r2SCAN gives an O atom (bonded to 4 In; 3.58 Å from the defect) at an O vacancy holding one H (charge -1; as H on metal; the missing O was bonded to 4 In; nearest metals In at 1.8 Å, In at 2.1 Å, In at 2.5 Å, In at 2.5 Å and Ga at 3.4 Å) in a-InGaZnO (In:Ga:Zn = 4:1:1) (remark: not checked against measurements; a learned potential made the glass; it may ionize in a larger cell; metals trap two of the electrons, and in HSE06 such forms are almost never as stable as charge +1; without the cell's charged background, about 0.2 eV higher per unit of positive charge; with the core hole its sign may differ) an initial-state O 1s core-level shift (CLS) from the mean O binding energy in the defect-free film of -0.07 eV and an O 1s BE shift (initial state only, same atom, defective minus pristine) of -0.17 eV.
DD-RSH-CAM gives Ba incorporated on the Ga sublattice (Ba_Ga) in cubic Ga3AlP4 (space group P-43m) (chemically ordered alloy) a shortest Ba–P bond length, q = +1 of 2.82 Å, a Δr(Ba) from the lattice site, q = +1 of 0.86 Å, a shortest Ba–P bond length, q = 0 of 2.83 Å, a Δr(Ba) from the lattice site, q = 0 of 0.78 Å, a shortest Ba–P bond length, q = -1 of 2.86 Å and a Δr(Ba) from the lattice site, q = -1 of 0.53 Å.
DD-RSH-CAM predicts that Ag on B's site in zinc-blende BP (space group F-43m) (remark: less sure for a partly filled d or f shell) has a charge-state transition level (0/1+) referenced to the VBM of 0.61 eV, a charge-state transition level (0/1+) under the CBM of 1.34 eV, a charge-state transition level (1−/0) referenced to the VBM of 1.12 eV and a charge-state transition level (1−/0) under the CBM of 0.83 eV.
ωB97M-V/SMD//B3LYP-D4 gives the third transition state in the aqueous cleavage of the Si-O bond of Si(NH2)2(OH)-OSiH3 (a cluster model of silicon oxynitride) by HF2⁻ with NH4⁺ (3 further explicit waters, etchant at 1 mol/L, its parts already together, associative path; at this point: Si-F forms) a WBI(Si–O_leaving) of 0.66, a central Si atomic charge (IAO) of 1.87 e, a q_IAO(leaving O) of -1.03 e and a Si-F Wiberg bond order (forming bond) of 0.11.
r2SCAN gives F on O's site in amorphous In-Ga-Zn oxide (In:Ga:Zn = 2:1:1) (at an O site originally bonded to Ga at 1.84 Å, Zn at 1.86 Å, In at 2.14 Å) (remark: a learned potential made the glass; not checked against measurements; one site in one model; includes a lasting rearrangement of the glass) a Fermi level, counted upwards from the conduction band minimum, at which the ion takes two electrons and parts into a neutral O vacancy and a distant ion (charge +1) of 0.93 eV.
rev-vdW-DF2 gives the CHC + O → C2 + OH reaction with all species adsorbed on Ir(100) a d_TS(C-H), breaking bond of 1.36 Å, a H-O bond length in the transition state (forming bond) of 1.29 Å, an absolute value of the transition-state imaginary frequency, frozen slab of 1507 cm^-1, a q_ads(TS), net Bader charge of -1.14 e and a zero-point vibrational energy correction to the forward reaction barrier of -0.14 eV.
LAK on r²SCAN geometries gives an O atom (bonded to 1 Ga and 3 Zn at 1.88 to 2.11 Å) (the higher in coupling of 2 such) in amorphous Ga-Zn oxide (Ga:Zn = 1:1) (defect-free, quenched sample 4) (remark: such values missed their lab check; a learned potential made the glass) a ¹⁷O quadrupolar coupling constant C_Q of 2.08 MHz.
RPBE//rev-vdW-DF2 gives the reaction Ir(C2H4)2(Cp)* → Ir(C2H4)2* + (Cp)* on Si-terminated IrSi(011) (axes b < a < c) (remark: the barrier may be far too high, as the path may not begin at the reactant's lowest pose; DFT didn't follow the whole path; the reactant is unbound in this method, so this means little) an activation energy from the adsorbed reactant of 0.49 eV.
HISS + transition-state theory with a kT/h prefactor predicts that a Si dangling bond (back-bonded to two Ge and one O) near the HfO2/SiO2/Si0.75Ge0.25(001) interface with Si0.75Ge0.25 strained to Si (0.4 Å into the Si0.75Ge0.25 from interface 4, the lower (001) face of Si0.75Ge0.25 against SiO2, total charge 0, reaction: Si• + HF → Si-F + H) (remark: one path at one site in one model; the released atom ends up bonded, not free; an end point may not be fully relaxed; more than one step, with one saddle converged; not checked against measurements) has a log10(k_rev/s⁻¹) with zero-point energy correction at 125 °C of -22.1 and a log10(k_rev/s⁻¹) with zero-point energy correction at 400 °C of -7.6.
r²SCAN+rVV10 on r²SCAN geometries predicts that Ir_i in amorphous LaAlO3 (charge state +3, E_F at midgap, averaged over the lowest-energy site of each cell) (remark: not checked against measurements; a learned potential made the glass) has an E_sol (ref. bulk Ir) of 4.02 eV and a solution energy relative to a free iridium atom of -3.56 eV.
LDA gives gallium and fluorine co-doped monoclinic Hf0.5Zr0.5O2 (P21/c) with cation-site and anion-site dopant fractions of 3.12% and 1.56% respectively (no applied stress, one SQS realization with cell contents Zr16Hf15GaO63F) a mean static k value at fixed strain of 18.3, a smallest principal component of the clamped static dielectric tensor of 15.0, an intermediate principal component of the static permittivity tensor (clamped) of 19.2 and an ε_max^S (static, largest principal value) of 20.7.
r²SCAN+rVV10 gives the reaction O-Ti(C5Me5)(OMe)2* + O3 → O-Ti(OMe)2(C5Me5O3)* (oxidant's insertion; following O-H* + Ti(C5Me5)(OMe)3 → O-Ti(C5Me5)(OMe)2* + MeOH; the grafted Ti is bonded to one O of the surface) on α-cristobalite SiO2(101) with single silanols (one OH per surface Si) at 4.9 per nm² (periodic surface cell, 1.63 nm²) (remark: not checked against measurements; one determinant describes ozone poorly) an activation barrier relative to the adsorbed state of 0.34 eV, an apparent barrier referenced to separated reactants of -0.09 eV and an E_a,rev of 0.88 eV.